HISS run on α-quartz silicon(IV) oxide, complex of a hydrogen interstitial and a hydrogen interstitial, M_tot = 1 μ_B at q = -1, M_tot = 0 μ_B at q = -2 (remark: one charge is never the lowest (negative U); the pair isn't bound at some charges; such values missed their lab check) finished: Franck–Condon relaxation energy in charge state -1 after a vertical transition from charge state -2 = 2.71 eV, Franck–Condon relaxation energy in charge state -2 after a vertical transition from charge state -1 = 2.77 eV
transition-state theory on rev-vdW-DF2//r2SCAN+rVV10 run on Si(100)-(2×1) slab fully Cl-capped at the dimers, one Cl per dimer atom, etch step (*Ge)SiCl3 → *GeCl + SiCl2(g) (SiCl2 leaving; once the site has reacted with 2 Cl2; Ge in place of two of the site's Si neighbours), in-plane supercell area: 1.18 nm2 (remark: r2SCAN+rVV10 missed its lab check on barriers; includes the strain of a crowded layer) finished: log10(k/s⁻¹) for barrier crossing at 25 °C = -4.9, log10(k/s⁻¹) for barrier crossing at 250 °C = 2.8, log10(k/s⁻¹) for barrier crossing at 600 °C = 7.0
PBEsol ΔSCF on r2SCAN geometries run on monoclinic HfO2 (P21/c), Si on Hf's site next to a vacancy of O, charge +2, on the O site with 3 Hf at 2.04 to 2.14 Å and the O site with 4 Hf at 2.14 to 2.25 Å, atom: O with 1 Si at 1.70 Å and 2 Hf at 2.14 to 2.66 Å, part of the defect (remark: such values missed their lab check) finished: O 1s core-level shift with respect to the site-averaged pristine bulk value = 1.11 eV
r2SCAN-D4//ωB97X-D3(BJ) run on gas-phase reaction HCl + cyclo[OSiH2OSiH2] → HOSiH2OSiH2Cl, second reactant: a molecular model of a siloxane ring of two Si; surface modeled: silica (remark: not checked against measurements) finished: enthalpy of reaction at 298 K = -122.3 kJ/mol